{"compound": "diamond cubic silicon", "system": "nearest-neighbor C_i–Zn_Si pair, charge -1, spin 1/2, about C2v symmetry, nucleus: Si with 1 C at 1.80 Å and 3 Si at 2.33 to 2.46 Å, 1.8 Å from the atom with the most spin, mean of 2 alike", "method": "HSE06", "remark": "a lower, rearranged state exists; the isotropic part lacks core polarization", "principal ²⁹Si hyperfine value (smallest in size) [MHz]": 31.5, "principal ²⁹Si hyperfine value (middle in size) [MHz]": 32.8, "principal ²⁹Si hyperfine value (largest in size) [MHz]": 34.1}